Task: estimate the optB86b-vdW result for a heterostructure of monolayer ZrSe2 on polar monolayer CuBiP2Se6 (√3×√3 matched to 1×1, rotated by 30°, polar layer strained for commensurability, going from polar dipole away from ZrSe2 to polar dipole toward it) (remark: not checked against measurements).
Answer: change in the electrostatic potential step (vacuum above minus below) 0.624 V, change in the conduction band offset (ZrSe2's edge minus the polar layer's) -0.328 eV and change in the mean electrostatic potential at ZrSe2's atoms relative to the polar layer's 0.314 V

Task: estimate the optB86b-vdW result for H-WTe2 (one layer) on a polar CuInP2S6 monolayer substrate (√3×√3 on 1×1 cells, rotated by 30°, the polar layer strained to fit, as the polar layer's dipole switches from away from H-WTe2 to toward it) (remark: not checked against measurements).
Answer: change in the electrostatic potential step (vacuum above minus below) 0.874 V, change in the valence band offset (H-WTe2's edge minus the polar layer's) -0.376 eV, change in the conduction band offset (H-WTe2's edge minus the polar layer's) -0.511 eV and change in the mean electrostatic potential at H-WTe2's atoms relative to the polar layer's 0.463 V